{"formula": "Au2Bi", "sg": "Fd-3m", "xc": "rVV10", "average DOS within approximately ±0.2 eV of the Fermi level [states/eV per atom]": 0.239}
{"formula": "fluorite-type PtGa2", "sg": "Fm-3m", "xc": "DFT (PBE)", "average DOS within approximately ±0.2 eV of the Fermi level [states/eV per atom]": 0.415, "mean Fermi speed [10⁵ m/s]": 9.872, "modulus of rigidity (Hill average) [GPa]": 22.23, "modulus of elasticity (Hill average) [GPa]": 62.56, "c11 [GPa]": 133.7, "c12 [GPa]": 101.2}
{"formula": "MgZn3S4", "sg": "Pm-3m", "case": "under 7.5 GPa", "xc": "DFT-LDA", "remark": "doubtful", "average DOS within approximately ±0.2 eV of the Fermi level [states/eV per atom]": 0.104}
{"formula": "MoSn2S6", "sg": "C2/m", "xc": "DFT-LDA", "average DOS within approximately ±0.2 eV of the Fermi level [states/eV per atom]": 0.591, "maximum site-projected spin moment [Bohr magnetons]": 0.000, "spin polarisation in the vicinity of the Fermi level [%]": 17.65}
{"formula": "MoReS4", "case": "sheet", "xc": "DFT (PBEsol)", "average DOS within approximately ±0.2 eV of the Fermi level [states/eV per atom]": 0.490}
{"formula": "ScMnCo", "sg": "Imma", "xc": "optB88-vdW", "remark": "not the ground state", "average DOS within approximately ±0.2 eV of the Fermi level [states/eV per atom]": 0.930, "spin polarisation in the vicinity of the Fermi level [%]": 8.51, "maximum site-projected spin moment [Bohr magnetons]": 0.880}
{"formula": "TiCoCu2", "sg": "Pmmm", "case": "+1.5% uniaxial strain along [100], other dimensions held", "xc": "WC", "average DOS within approximately ±0.2 eV of the Fermi level [states/eV per atom]": 0.658, "mean Fermi speed [10⁵ m/s]": 3.023, "spin polarisation in the vicinity of the Fermi level [%]": -20.81, "maximum site-projected spin moment [Bohr magnetons]": 0.586}
{"formula": "BaCaV2O6", "sg": "P-6m2", "xc": "DFT (PBE)", "remark": "doubtful", "average DOS within approximately ±0.2 eV of the Fermi level [states/eV per atom]": 0.470, "spin polarisation in the vicinity of the Fermi level [%]": 78.05}
{"formula": "antifluorite Mg2Sn", "sg": "Fm-3m", "xc": "PBE+D3", "average DOS within approximately ±0.2 eV of the Fermi level [states/eV per atom]": 0.081}
{"formula": "WTaSe2Te2", "sg": "P3m1", "case": "at 8 GPa", "xc": "DFT-LDA", "average DOS within approximately ±0.2 eV of the Fermi level [states/eV per atom]": 0.609}
{"formula": "YReSi", "sg": "P4/nmm", "xc": "r2SCAN meta-GGA", "average DOS within approximately ±0.2 eV of the Fermi level [states/eV per atom]": 0.763}
{"formula": "CrMnCl3Br3", "sg": "R3", "xc": "DFT-LDA", "average DOS within approximately ±0.2 eV of the Fermi level [states/eV per atom]": 2.273, "maximum site-projected spin moment [Bohr magnetons]": 0.001, "spin polarisation in the vicinity of the Fermi level [%]": 99.62}